First-principles data

IrNi5Zn6 (Cmmm)
functional: DFT-r2SCAN
lattice parameter a: 4.073 Å
length of lattice vector b: 12.21 Å
lattice constant c: 5.760 Å
density: 10.18 g/cm³
mean nearest-neighbor separation: 2.454 Å
min. internuclear distance: 2.431 Å

Ni4AuGa3 (P4/mmm), neutral Ni vacancy, 32-atom cell
functional: DFT-r2SCAN
density of states N(E) averaged over approximately E_F ± 0.4 eV: 0.469 states/eV per atom

Ru2Pt2CuAgAl12 (I4mm, tetragonal)
functional: DFT-PBEsol
volume: 17.2 Å^3/atom

La2Pt5Zn5 (Pmmm, orthorhombic), neutral missing Zn atom (next to 4 Pt and 4 Zn), 24-atom supercell, referenced to the pure elements
functional: DFT-r2SCAN
E_f: 1.34 eV